According to rev-vdW-DF2, AlCl₃ on the clean WC(0001) surface, W-terminated (molecular adsorption, coverage 1.14 nm⁻²) (remark: at best metastable, as a reacted form is lower in r2SCAN+rVV10) has a shortest Al(adsorbate)-W(surface) bond length of 2.76 Å.
At the rev-vdW-DF2 level, Al(CH$_3$)$_2$Cl adsorbed on the W(110) surface (remark: some starts fell apart, so it may be short-lived) shows a shortest adsorbate-to-substrate Al–W bond distance of 2.73 Å, a shortest adsorbate-to-substrate C–W bond distance of 2.52 Å, a shortest adsorbate-to-substrate Cl–W bond distance of 2.54 Å, a maximum Al-C bond length within the adsorbate of 2.05 Å and an Al–Cl bond length in the adsorbate of 2.34 Å.